Computed values

Task: estimate the PBEsol result for Sr2AuO2Br (space group R-3m).
Answer: bulk modulus B 52 GPa

Q: What does PBEsol give for Ta4WMo (space group P4/mmm)?
A: The bulk modulus B is 233 GPa.